Calculated properties

[LAK on r2SCAN geometries] amorphous In-Ga mixed oxide with a molar In-to-Ga ratio of 1:5, O atom (bonded to 3 Ga; to 1 In and 2 Ga without the defect; 3.76 Å from the defect) at interstitial H (charge -1; as a hydroxyl; nearest metals Ga at 2.5 Å, In at 2.5 Å, Ga at 2.5 Å, Ga at 2.8 Å and In at 2.9 Å) (remark: such values missed their lab check; a learned potential made the glass; metals trap two of the electrons, and in HSE06 such forms are almost never as stable as charge +1): C_Q (e²qQ/h) of ¹⁷O = 5.09 MHz
[BEEF-vdW on rescaled rev-vdW-DF2 geometries] single Si-for-Pt substitution in the uppermost atomic plane of Pt(111) (remark: the same calculation in rev-vdW-DF2 missed its lab check on pure metals): E_sub (Si replacing Pt, solid Si and Pt as references) = -1.40 eV, segregation energy relative to the equivalent site 4.6 Å below the surface (negative if this site is favored) = -0.12 eV
[ωB97M-V//ωB97X-D3(BJ)] the gas-phase dissociation RuF(CO)2⁻ → Ru(CO)2 + F⁻ (remark: not checked against measurements; unsure, as CCSD(T) disagrees): energy of dissociation at 0 K = 3.89 eV
[DFT-r2SCAN] alpha-alumina (R-3c, rhombohedral), C atom occupying an O lattice site paired with a Si atom occupying an Al lattice site, charge -1, atom: Si with 1 C at 1.72 Å and 5 O at 1.80 to 2.06 Å, part of the defect: ground-state Bader charge of Si = 3.02 e
[DFT-r2SCAN] amorphous In-Ga-Zn oxide (In:Ga:Zn = 10:1:1), O atom (bonded to 4 In; 2.96 Å from the defect) at interstitial H (charge -1; as H on metal; nearest metals In at 1.8 Å, In at 2.1 Å, In at 2.8 Å, In at 2.8 Å and In at 2.8 Å) (remark: not checked against measurements; a learned potential made the glass; usually not the lowest form at this charge; without the cell's charged background, about 0.2 eV higher per unit of positive charge; with the core hole its sign may differ): O 1s XPS binding energy shift (initial-state approximation) referenced to the mean of all O sites in the defect-free film = -0.21 eV, initial-state O 1s core-level binding energy shift relative to the same atom in the defect-free structure = 0.12 eV
[DD-r2SCAN] HZO (HfZrO4) (Pc, monoclinic), Si atom occupying a Hf lattice site paired with an O self-interstitial, an ordered alloy, in its lowest form at each charge (remark: not checked against measurements): relaxation volume for q = +2, EF at the VBM = 8.2 Å3, relaxation volume (charge state +2, electron reservoir at the CBM) = 12.5 Å3, strain derivative of the defect formation energy, dE_f/dε, for biaxial tension in the (001) plane, q = +2, EF at the VBM = -163 meV/%, slope of defect formation energy vs. tensile strain, uniaxial stress along [100], charge +2, Fermi level at the valence band edge = -103 meV/%
[transition-state theory on HSE06-D3(BJ)//r2SCAN+rVV10] amorphous SiO2 surface with an OH density of 4.1 nm⁻², tricarbonyl(trimethylenemethane)ruthenium adsorbed on a full inhibitor layer of CF3COOH (bound by CF3COOH + OH* → C2O2F3* + H2O; 3.4 per nm²), 1.45 nm² cell (remark: not checked against measurements; one patch of a glass that a learned potential made; the slab has a lower form; with estimated vibrations): log10 of the rate coefficient for molecular desorption in s⁻¹ at 150 °C = 12.7
[B3LYP-D4/C-PCM] aqueous oxidation of the Si-H bond of SiH(SiH3)2-H (a cluster model of silicon) by H2O2 with HCl, 3 further explicit waters, etchant at 1 mol/L, its parts already together, one-step oxidation (remark: this method missed its lab check): Gibbs free energy rise ΔG (25 °C, between the two barrier-defining points of ωB97M-V) = 115.6 kJ/mol
[DD-r2SCAN + one-dimensional multiphonon theory with HSE06 coupling] monoclinic hafnium oxide, Hf self-interstitial, net spin 1 μB at charge +3 and 0 μB at charge +2 (remark: other routes probably dominate; such values missed their lab check badly, and real capture can be far faster): electron capture cross-section σn at 300 K via direct multiphonon emission, defect charge q = +3 before capture = 1.5e-18 cm²
[LAK on r2SCAN geometries] β-Ga2O3 (C2/m) with Tl on 4.17% of the Ga sites (1.6×10²¹ cm⁻³), periodic array of neutral dopants, site beside 6 O, at the undoped r2SCAN lattice, site symmetry m, no spin-orbit coupling (remark: not checked against measurements): number of delocalized host-band carriers per dopant atom = 0.00
[HSE06 ΔSCF on r2SCAN+rVV10 geometries] gaseous dicarbonyl(cyclopentadienyl)(ethyl)ruthenium (RuCpEt(CO)2), C atom (bonded to H, 2 C and Ru; one of 5 alike), isolated molecule (remark: its lab check passed, but lacked some of these elements): EB(C 1s) (E_vac = 0, calibrated to one experimental line) = 290.84 eV, shift in C 1s core ionisation energy relative to carbon attached to 4 H in CH4 gas = 0.00 eV
[r2SCAN on HSE06 geometries] diamond cubic silicon (Fd-3m, cubic), Fe at a substitutional site, charge +1, spin 3/2, about Cs symmetry, nucleus: Si with 4 Si at 2.32 to 2.36 Å, 3.95 Å from the atom with the most spin, mean of 2 alike (remark: not fully relaxed; another electronic state than HSE06's; may be spin-contaminated; sensitive to the k-mesh; the isotropic part lacks core polarization): A_iso(²⁹Si) = -6.79 MHz, anisotropic ²⁹Si hyperfine constant b (A∥ = a + 2b) = -1.59 MHz
[r2SCAN + Boltzmann transport with a constant relaxation time] BaTaSe3 (P63/mmc, hexagonal), r2SCAN structure (remark: this method missed its lab check on Hall coefficients for a constant mean free path; without dispersion, so weakly bound layers or chains may lie too far apart; so anisotropic that a polycrystal's value can lie far from the mean): ordinary Hall coefficient R0 at 295 K in a weak field parallel to a (negative for electron-like carriers) = -3.58 ×10⁻¹⁰ m³/C, normal Hall coefficient at 295 K in a weak magnetic field parallel to c (negative for n-type conduction) = -53.8 ×10⁻¹⁰ m³/C, low-field ordinary Hall constant at 295 K, averaged over field directions (positive if hole-like) = -20.3 ×10⁻¹⁰ m³/C
[PBE0-D3(BJ)] the gas-phase reaction WF5(OMe) → WF5 + OMe (remark: not checked against measurements): bond dissociation energy at 298 K (as an enthalpy) = 364.4 kJ/mol, reaction entropy at 298 K and 1 bar = 184 J/(mol K)
[RPBE] an N dangling bond (backed by two Si) near the interface of Si3N4 on the polar faces of Al0.25Ga0.75N, 3.3 Å into the amorphous Si3N4 from interface 2, the N face, (000-1), of Al0.25Ga0.75N against Si3N4, total charge 0, reaction: N• + H2 → N-H + H (remark: one path at one site in one model; the released atom ends up bonded, not free; the reactants have a lower arrangement; not checked against measurements): energy of the initial state with respect to the neutral dangling bond plus free H2 = 1.06 eV
[HSE06 (partly with r2SCAN force constants) + T-matrix and Boltzmann transport] β-gallium oxide (C2/m, monoclinic), oxygen vacancies, threefold (two tetrahedral Ga neighbors) O site, charge +2, no free-carrier scattering, 1e20 defects/cm³, axes b < c < a (remark: the same calculation in r2SCAN missed its lab check on dopants that give free carriers; the defect's scattering is probably a little low; a lower structure may have been missed; this charge state may not be the stable one): κph (∥ a, 300 K) = 9.68 W/m·K, phonon thermal conductivity in the b direction at 300 K = 14.3 W/m·K, lattice thermal conductivity perpendicular to the ab plane at 300 K = 12.7 W/m·K
[r2SCAN with semicore states] amorphous In-Ga-Zn oxide (In:Ga:Zn = 2:1:2), Zn atom (bonded to 4 O at 1.85 to 2.04 Å), defect-free, quenched sample 4 (remark: such values missed their lab check; a learned potential made the glass): ⁶⁷Zn quadrupole coupling C_Q (eQV_zz/h) = -25.1 MHz
[r2SCAN+rVV10] bare GaN(11-20) surface, reaction H2O(g) → OH* + H* (dissociative adsorption; OH goes to the Ga atom and H to the N atom) at two bonded surface atoms (bare Ga and bare N), 1.14 nm² cell (remark: this method missed its lab check on barriers): activation energy with respect to the adsorbed reactant = 1.09 eV, saddle-point energy relative to the separated reactants = -0.49 eV, barrier for the reverse reaction = 1.22 eV
[HSE06 on r2SCAN geometries] amorphous In-Ga mixed oxide with a molar In-to-Ga ratio of 3:1, O atom (bonded to 4 In; 3.02 Å from the defect) at an O vacancy holding two H (charge +2; as one H on metal and a hydroxyl; the missing O was bonded to 3 In; nearest metals In at 1.8 Å, In at 2.2 Å, In at 2.3 Å, In at 3.7 Å and In at 3.7 Å) (remark: such values missed their lab check; a learned potential made the glass): C_Q (e²qQ/h) of ¹⁷O = -2.10 MHz
[DFT-r2SCAN] gallium arsenide (GaAs) (F-43m, cubic), in shear on (110) along [1-10], other stresses relaxed (remark: on a coarse k-mesh that may miss the band edges): band-gap energy at the highest point of the r2SCAN stress–strain curve = 0.00 eV
[r2SCAN ΔSCF on r2SCAN+rVV10 geometries] OH-terminated amorphous InGaZnO4 (6.9 OH nm⁻²), surface O atom (bonded to H and In, and to Al of the adsorbate; 0.4 Å above the adsorbate-free surface's top heavy atom) beside the adsorbed product of the step O-AlMeCl* + H2O → O-AlCl(OH)* + CH4 (earlier: AlMe2Cl monomer binds at O-H and loses Me as CH4), coverage 0.86 per nm² (remark: its lab check passed, but had no case like this; one small patch, and a learned potential made the glass; the surface is metastable, as it has a lower form; the product may have lower forms): O 1s core ionization energy (relative to the vacuum level of the surface with no adsorbate, calibrated using one experimental peak) = 537.84 eV, binding energy offset of the oxygen 1s photoemission peak from the substrate's own peak = 3.29 eV, initial-state contribution to the O 1s core-level shift relative to the substrate peak = 1.58 eV, O 1s core-level shift from the substrate line (final-state part only) = 1.71 eV
[transition-state theory on optB88-vdW//r2SCAN+rVV10 (no better than guessing on published processes)] bare (100) face of TiN vs. amorphous SiO2 with 4.1 OH per nm², initial uptake of RuO4 after the inhibitor pivalic acid (100 Pa; a layer with a one-molecule gap in each cell wherever it stays), precursor at 10 Pa (remark: r2SCAN+rVV10 missed its lab check on sticking probabilities; first steps on ideal surfaces, not a film's selectivity; one patch of a glass that a learned potential made; the slab has a lower form; this approach missed its lab check on selectivity; uptake on TiN(100) is rough): log10 of the uptake rate on TiN(100) over that on SiO2 at 250 °C = 10.5
[r2SCAN+rVV10] Sc/F co-substituted polar orthorhombic HfO2, Sc at 6.25% of the cation sublattice and F at 3.12% of the anion sublattice, stress-free, one quasi-random Hf30Sc2O62F2 cell (remark: not checked against measurements): BH = 224 GPa, G_VRH = 118 GPa
[harmonic transition-state theory on RPBE//rev-vdW-DF2] the reaction SiH4* + Cl* → SiH3* + HCl* on Rh(111) precovered with 4.0 Cl per nm², 1.01 nm² cell (remark: an adsorbed state may be short-lived; it may split as it lands; the saddle has no imaginary mode on a rigid slab; a lower path, on which other bonds change too, may exist; DFT didn't follow the whole path): log10(kf/s⁻¹) at 200 °C, per site at unit coverages = 10.5, log10(kf/s⁻¹) at 300 °C, per site at unit coverages = 10.8, log10(kf/s⁻¹) at 400 °C, per site at unit coverages = 11.0
[r2SCAN+rVV10] bilayer of α-In2Se3-type Ga2Se3 (fourfold side up) on α-In2Se3-type Ga2Se3 (fourfold side down) sliding from AbBcA BaCcB to AbBcA CbAaC stacking, sites lettered from the bottom, anions in capitals (remark: not checked against measurements; a change to the β form may be easier than sliding): interlayer slip barrier = 16.59 meV per unit cell, activation energy per unit area for layer sliding = 1.343 meV/Å²
[r2SCAN+rVV10] hydroxylated monoclinic ZrO2(-111) (4.5 bridging OH per nm²) with adsorbed H2O2, coverage 0.75 per nm², reacted: split into O2H (on Zr) and H (on O), 1 O-H bond opened (remark: not checked against measurements; other products may be lower): ΔE_ads, reactive, from the gas phase (exothermic < 0) = -1.63 eV
[r2SCAN+rVV10//rev-vdW-DF2] Mo(CH2CHCHCH2)2* → Mo(CH2CHCHCH2)(CH2CHCCH2)* + H* on Mo(110) (remark: the same calculation in rev-vdW-DF2 missed its lab check; the barrier may be far too high, as the path may not begin at the reactant's lowest pose): forward activation barrier from the adsorbed reactant = 1.01 eV
[ωB97M(2)//PBE0-D3(BJ)] gas-phase reaction Ge(OtBu)4 + NH3 → Ge(NH2)(OtBu)3 + tBuOH (remark: not checked against measurements; the barrier from the reactants' complex may be much higher): enthalpy of activation at 298 K (one step, relative to separated reactants) = 114.8 kJ/mol
[LDA on rescaled PBEsol geometries] iridium (Ir) (Fm-3m, cubic), open ledge with line direction [11-2] on the (111)-oriented surface, unreconstructed, one layer high, from the vicinal (354) surface with terraces 10.8 Å wide (remark: the same calculation in r2SCAN+rVV10 missed its lab check): energy to form one repeat length of step edge = 1456 meV, E_step per unit length = 310.8 meV/Å
[r2SCAN+rVV10//rev-vdW-DF2] the reaction CH3N(CH3)CH2CH* → N(CH3)2* + CH2CH* on Si-terminated CoSi2(111) (remark: not checked against measurements): reaction energy with each species adsorbed separately = -0.05 eV
[DFT-r2SCAN] non-crystalline In–Ga–Zn oxide with [In]:[Ga]:[Zn] = 5:1:6, O atom (bonded to 3 In and 1 Zn at 2.08 to 2.35 Å), defect-free, quenched sample 1 (remark: such values missed their lab check; a learned potential made the glass): C_Q (e²qQ/h) of ¹⁷O = 3.44 MHz, quadrupolar asymmetry parameter ηQ = 0.86
[r2SCAN+rVV10] vitreous TiO2, reaction Ti-O + H2 → Ti-H + H-O of one molecule with one Ti-O bond, at one 1.92 Å bond picked as typical, with the attacked Ti bonded to 6 O, and the leaving O to 3 Ti at angles of 102° and 160° to the bond (remark: not checked against measurements; a learned potential made the glass; the search is unsure in glasses with a metal): encounter complex energy relative to the infinitely separated molecule and glass = 0.34 eV